We ran DFT (r2SCAN) on B on As's site in zinc-blende GaAs (F-43m) (in its lowest form at each charge) and found that its ΔV_rel (q = -2, E_F = E_V) is -18.0 Å^3, its Ω_rel for q = -2 with E_F at the conduction-band minimum is -53.4 Å^3, its rate of change of the formation energy with equibiaxial tensile strain in (001), charge -2, Fermi level at the top of the valence band is 93 meV/% and its strain coefficient of the formation energy for uniaxial stress along [110], tension positive, charge state q = -2, E_F = VBM is 46 meV/%.
We ran RPBE on Sb incorporated on the Ta sublattice in θ-TaN (remark: not checked against measurements) and found that its relaxation volume ΔV_rel is 5.4 Å^3, its biaxial strain coefficient of the formation energy, (001) plane, tensile strain positive is -96 meV/% and its strain derivative of the defect formation energy under uniaxial tension along [100] is -34 meV/%.
We ran DFT-PBEsol on interstitial Pd in monoclinic ZrO2 (P21/c) (in the lowest form on its migration path) (remark: not checked against measurements) and found that its Ω_rel at q = 0 is 10.1 Å^3.
We ran hybrid DFT (HSE06) on a defect pair of Y incorporated on the La sublattice and a vacant La site in A-La2O3 (minimum-energy geometry along the jump path) (remark: a rival form or path lies close; not checked against measurements) and found that its ΔV_rel (q = -3, E_F = E_V) is 5.4 Å^3 and its Ω_rel for q = -3 with E_F at the conduction-band minimum is 2.9 Å^3.